Computed values

PBEsol run on Sc2Zn (I4/mmm), (100) surface, 8.1 Å film finished: work function Φ = 3.40 eV
HSE06 run on La2WN4 (Fddd), (010) surface, 8.0 Å film finished: calculated bandgap = 1.82 eV